DFT results

low-density a-InGaZnO4 containing one V_O, ρ = 5.24 g cm⁻³, structure 5, 168 atoms per cell; DD-PBE0 (remark: a learned potential made the glass; not checked against measurements; corrected for the glass's own relaxation); E_C − ε(+2/0) with each charge state at its lowest-energy site 0.28 eV